{"formula": "RaAg2GeS4", "sg": "Ama2", "case": "(211)-oriented surface", "xc": "r²SCAN+rVV10", "surface energy [J/m²]": 0.59}
{"formula": "Cd3Si2Se6", "sg": "P-31c", "case": "(10-12)-oriented surface", "xc": "r²SCAN+rVV10", "surface energy [J/m²]": 0.46}
{"formula": "Zr4W3Mo3Si2", "sg": "P-6m2", "case": "(11-22)-oriented surface", "xc": "r²SCAN", "surface energy [J/m²]": 2.54}
{"formula": "ZrPb2", "sg": "I4/mcm", "case": "(321)-oriented surface", "xc": "r²SCAN", "remark": "perhaps lowered by a distortion", "surface energy [J/m²]": 0.82}
{"formula": "Y3NTe3", "sg": "Pnma", "case": "(100)-oriented surface", "xc": "r²SCAN+rVV10", "surface energy [J/m²]": 0.32}
{"formula": "Zr6As5N2H2", "sg": "R-3m", "case": "(0001)-oriented surface", "xc": "r²SCAN+D4", "surface energy [J/m²]": 0.19}
{"formula": "NaAlP2S6", "sg": "C2", "case": "(001) surface", "xc": "r²SCAN+rVV10", "surface energy [J/m²]": 0.13}
{"formula": "Mg5PtV12O36", "sg": "P-1", "case": "(1-11)-oriented surface", "xc": "r²SCAN", "surface energy [J/m²]": 0.83}